Compound, Space group, Method, Average volume per atom [A^3/atom]
Nb2NiAl3, R-3m, N12, 14.4